Calculated properties

According to r²SCAN+rVV10, the etch step CH3Cl(g) → CH3 (on 1 O) + Cl (on 1 Al) (CH3Cl breaking its C-Cl bond) on bare (1-102) surface of α-Al2O3 (in-plane cell area of 1.22 nm²) (remark: charges from the smooth valence density) has a Bader charge of the reacting Al atom at the transition state of 2.50 e, a Bader charge of the reacting O atom at the transition state of -1.50 e, a Bader charge of the reacting C atom at the transition state of -0.01 e and a Bader charge of the reacting Cl atom at the transition state of -0.62 e.
At the r²SCAN+rVV10 level, the reaction SiH3* + H* → SiH4(g) (recombinative desorption) at an adatom and the nearest rest atom (N-SiH3 and Al-H) on otherwise H-terminated AlN(0001)-(2×2) with N adatoms (surface supercell of 1.00 nm²) shows a Bader charge of the reacting Al atom at the transition state of 2.47 e, a Bader charge of the reacting N atom at the transition state of -2.29 e, a Bader charge of the reacting H atom at the transition state of -0.78 e and a Bader charge of the reacting Si atom at the transition state of 2.75 e.